| compound | symmetry | method | magnetic moment [μB/atom] |
|---|---|---|---|
| YMnAu4 | P4/mmm, #123 | r²SCAN | 0.70 |
| MnSnS3 | P21/m | rev-vdW-DF2 | 0.83 |